Simulation summary

GGA-PBEsol gives neutral antisite antimony on the gallium sublattice (Sb_{Ga}) in GaBSb₂ (No. 160) (28-atom supercell) (remark: doubtful: the average over energy may be far from the value at the Fermi level itself, and can even change the other way) a DOS near EF (about ±0.4 eV) of 0.150 states/eV per atom.
HSE06@PBE gives the ordered Sn₀.₅Si₀.₅O₂(1 0 0) surface (No. 113) (9.1 Å thick layer) a theoretical band gap of 3.57 eV.
LDA gives the ordered Sn₀.₅Ge₀.₅(112̄0) surface (No. 156) (6.5 Å slab, dangling bonds saturated with H) a theoretical min. direct gap of 0.977 eV.
LDA gives ScGa₃O₆ (No. 146) a me* of 0.32 m₀.
r²SCAN predicts that Ta substituting for Hf in HfTi4N5 (R-3m) (1 in 4) has a cell parameter a of 3.036 Å, a lattice constant c of 37.12 Å, a mean distance between the dopant and its 6 nearest neighbours of 2.195 Å and a relative variation of the volume per atom of -0.539 %.
GGA-PBEsol gives a neutral vacant iron site (Va_{Fe}) (site 2 of 3) in InFe₃O₆ (No. 146) (40-atom supercell) a DOS near EF (about ±0.4 eV) of 0.601 states/eV per atom, an electron spin polarization in an energy window around EF of -62.91 %, a total magnetic moment per cell of 26.05 μB and a maximum local spin moment of 3.492 μB.
PBE+U gives Cu₃ZnO₄ (No. 47) a DOS near EF (about ±0.4 eV) of 0.624 states/eV per atom.
PBE+D3(BJ) gives a neutral S interstitial in 3R-WS2 (R3m) (36-atom cell, W-rich) a defect formation energy of 5.58 eV.
optB86b-vdW gives the rutile TiO₂(1 0 0) surface (9.2 Å thick layer) (remark: doubtful: it includes the strain energy of another functional's geometry) a surface energy of 1.04 J/m². Measurements on TiO2 (rutile, P42/mnm) find a mean surface energy of 2.2 J/m² (calorimetry).
GGA-PBE gives the TiVMnCo(1 1 0) surface (No. 99) (8.3 Å thick layer) a magnetization M of 0.00 μB per atom.
optB88-vdW gives TeSe (P4/mmm) a DOS near EF (about ±0.2 eV) of 0.660 states/eV per atom.
GGA-PBEsol gives Sb2GaAl2As5 (Cm) a ρ_calc of 4.937 g/cc, an average nearest-neighbor distance of 2.512 Å, a cell parameter a of 15.10 Å, a unit cell dimension b of 4.004 Å, a lattice constant c of 11.08 Å and a β angle of the conventional unit cell of 131.8 deg.
MACE-MPA-0 (machine-learned potential) predicts that the T′-phase La₂CuO₄(1 0 0) surface (5.9 Å thick layer) has a surface energy of 0.95 J/m².
revPBE predicts that the rock-salt SnTe(0 0 1) surface (No. 225) (18.9 Å thick layer) (remark: doubtful: it includes the strain energy of another functional's geometry) has a surface energy of 0.07 J/m².
PBE+D3 predicts that ordered Sb₂Se₀.₅S₂.₅ (No. 8) has a volume per atom of 25.4 Å³ per atom.
GGA-PBEsol gives lanthanum incorporated on the strontium sublattice (La_{Sr}) in tetragonal SrHfO₃ (No. 140) (1/6 substitution) (remark: doubtful) an energy of substitution of 0.93 eV.
GGA-PBEsol predicts that FeNiB₂ (No. 38) has a magnetization M of 0.23 μB per atom.
r2SCAN+D3(BJ) predicts that a 2D sheet of HfZr₂Se₆ (No. 148) (2-layer-thick film) has a me* of 0.41 m₀.
GGA-PBE gives the (110) surface of HfPtS2Se2 (Imm2) (5.3 Å film) a theoretical band gap of 0.27 eV.
LDA gives silicon incorporated on the indium sublattice (Si_{In}) in HgIn₂S₄ (No. 141) (1/8 substitution) a theoretical largest gap near EF of 0.288 eV and a theoretical energy separation between the highest filled and lowest empty states of 0.000 eV. Experimentally, undoped HgIn2S4 (spinel, Fd-3m) has a band gap of 2.0 eV (300 K, direct, optical).
r²SCAN gives the Cu3Au-type La₃In(1 1 1) surface (11.7 Å thick layer) a DOS near EF (about ±0.2 eV) of 1.204 states/eV per atom.
GGA-PBEsol gives the (100) surface of ZrLiSiAs (P4/nmm) (7.3 Å film) a DOS near EF (about ±0.2 eV) of 0.477 states/eV per atom.
GGA-PBEsol gives a neutral Mg vacancy in beta-Mg2P2O7 (C2/m) (33-atom cell) an average outward displacement of the defect's nearest neighbors of 0.383 Å and a maximum host-atom displacement of 0.764 Å.
PBE+D3(BJ) predicts that iodine incorporated on the selenium sublattice (I_{Se}) (site 2 of 4) in MoSSe (No. 156) (1/12 substitution) has a cell parameter a of 3.215 Å, a lattice constant c of 24.92 Å, a mean distance between the dopant and its 3 nearest neighbours of 2.768 Å and a relative variation of the volume per atom of 0.966 %.